DD-RSH-CAM run on PdN2F14 (I4/m) finished: theoretical smallest direct gap = 9.644 eV
optB88-vdW run on MgTa2S4 (Pnnm) finished: theoretical E_g = 0.49 eV
r2SCAN+D3(BJ) run on NbS2 (P63/mmc), initial space group P63/mmc finished: N(E) within ~0.4 eV of E_F = 0.575 states/eV per atom, G_VRH = 35.65 GPa, VRH Young's modulus = 87.05 GPa, C11 = 182.7 GPa, C12 = 53.60 GPa, C13 = 10.11 GPa
GGA-PBEsol run on PbZrN2 (R-3m) (remark: without LO-TO splitting) finished: highest-frequency Γ mode without LO–TO splitting = 545 1/cm